We ran r2SCAN on Sc$_3$YO$_6$ (001) [P2$_1$/m] (outermost layer O, subsurface ScO, from the bulk band edges) and found that its ionization potential is 5.80 eV.
We ran r2SCAN on Al$_2$YSi$_2$ (10$\bar{1}$0) [P$\bar{3}$m1] (outermost layer AlSi, subsurface AlSi) and found that its workfunction is 4.71 eV.
We ran r2SCAN+rVV10 on InBiTe (101) [Pnma] (outermost layer Te, subsurface InTe) and found that its energy separation of unfilled surface states below the conduction-band bottom is 0.12 eV and its isotropic surface stress f (tensile positive) is 0.1 N/m.
We ran r2SCAN on iridium diphosphide (001) [P2$_1$/c] (outermost layer P, subsurface P and Ir, from the bulk band edges) and found that its ionization potential is 5.41 eV.
When O on F's site in SrSb2F12 [P-1] (site 2i at 0.44 0.79 0.09, in the growth that favours it most) is calculated with r2SCAN+rVV10 with HSE06 band edges, the defect formation energy E^f for a mid-gap Fermi level is 1.98 eV.
When B-site Sb in h-boron nitride is calculated with r2SCAN+rVV10 with HSE06 band edges, the number of unpaired electrons in the +2 charge state is 0.00, the number of unpaired electrons in the +1 charge state is 1, the number of unpaired electrons in the 0 charge state is 0.00 and the number of unpaired electrons in the -2 charge state is 0.00.
We ran PBE0 on Hf-site Mg next to Zr-site La in ordered Hf$_{0.5}$Zr$_{0.5}$O$_2$ [Pc] (an ordered alloy) and found that its binding energy of the complex for La$_\text{Zr}$[-1] + Mg$_\text{Hf}$[-2] -> (La$_\text{Zr}$-Mg$_\text{Hf}$)[-3] (positive if bound) is -0.19 eV.
When the (001) surface of MgMoTeO6 [P21212] (ending in 2 O over Mo) is calculated with r2SCAN+rVV10, the outward displacement of the outermost O atoms relative to the slab centre is -0.01 Å.